First-principles data

Crystal; System; Theory; Remark; Infrared intensity (per cell, field normal to the surface) [km/mol]
Mo(110) covered by half a monolayer of O in 3-fold hollow sites with (2×1) periodicity; "band of the in-plane vibration of H bonded to three Mo (the lower in wavenumber of 2 such; 2 modes per cell) at the reacting site after the step H2 → H* + H* (H2 dissociates at a bond to H), 1.1 nm² surface cell"; PBEsol; "not checked against measurements; the product may have lower forms"; 0.4
β-Si3N4(0001) covered with NH2 (6.0 nm⁻²) and NH (6.0 nm⁻²); band of the symmetric C-H stretch of CH3 bonded to N (2 modes per cell) at the reacting site after the step N-Hf(NH2)(NMe2)2* + NH3 → N-Hf(NH2)2(NMe2)* + HNMe2 (earlier: Hf(NMe2)4 binds at N-H and loses NMe2 as HNMe2, then NH3 replaces the grafted group's NMe2 with NH2, releasing HNMe2), 1.5 nm² surface cell; PBEsol; "not checked against measurements; another conformer than in r2SCAN+rVV10; the product may have lower forms"; 35
(101) surface of α-cristobalite SiO2 with 4.9 Q³ silanols/nm²; "band of the C-C stretch of CH bonded to two C (mixed with the bend of CH bonded to two C; the 3rd highest in wavenumber of 4 such; one mode per cell) at the reacting site after the step O-H* + SiPh(OMe)3 → O-SiPh(OMe)2* + MeOH, 1.6 nm² surface cell"; PBEsol; "not checked against measurements; another conformer than in r2SCAN+rVV10; the product may have lower forms"; 0.7
Si(110) covered with hydrogen except at the reacting site; "band of the Si-Cl stretch of Cl bonded to Si (mixed with the motion of the slab's own bonds; one mode per cell) at the reacting site after the step GaCl3(g) → GaCl2* + Cl* (at two bonded surface atoms (bare Si and bare Si)), 1.3 nm² surface cell"; r2SCAN+rVV10; "not checked against measurements; the product may have lower forms"; 8.9
OH-terminated amorphous InGaZnO4 (6.9 OH nm⁻²); "band of the bend of OH bonded to Ga and In (the highest in wavenumber of 3 such; one mode per cell) at the reacting site after the step O-H* + O-AlCl2* → (O)2AlCl* + HCl (earlier: AlCl3 monomer binds at O-H and loses Cl as HCl), 1.2 nm² surface cell"; PBEsol; "not checked against measurements; one small patch, and a learned potential made the glass; other bonds also changed, which the equation doesn't show; the product may have lower forms"; 1.5
(1-102)-oriented α-Al2O3 with a hydroxylated surface (4.1 terminal and 4.1 bridging OH sites/nm²); band of the O-H stretch of OH bonded to Al (one mode per cell) at the reacting site before the step O-H* + SiMe3(NMe2) → O-SiMe3* + HNMe2, 1.2 nm² surface cell; rev-vdW-DF2; not checked against measurements; 15
hydroxylated monoclinic HfO2(001), with 7.6 bridging OH per nm²; "band of the skeletal bend at Hf bonded to six O (mixed with the skeletal bend at Mo bonded to Cl and five O; Mo-O stretch of O bonded to two Hf and Mo; one mode per cell) at the reacting site after the step O-H* + MoO2Cl2 → O-MoO2Cl* + HCl, 1.1 nm² cell"; r2SCAN+rVV10; "not checked against measurements; the product may have lower forms; less sure, as it couples to atoms that were held"; 26
bare Cu(111); band of the symmetric Cu-O stretch of O bonded to three Cu (one mode per cell) at the reacting site after the step MoO2Cl2 → MoOCl2* + O*, 0.9 nm² cell; rev-vdW-DF2; "not checked against measurements; the product may have lower forms"; 2.1
Ru(0001) surface with a (2×2) overlayer of O in hcp hollows at 0.25 ML coverage; "band of the umbrella of CH3 bonded to N (mixed with the antisymmetric deformation of CH3 bonded to N; one mode per cell) at the reacting site after the step SiMe3(NMe2) → SiMe3* + NMe2*, 1.0 nm² surface cell"; rev-vdW-DF2; "not checked against measurements; the product may have lower forms"; 0.2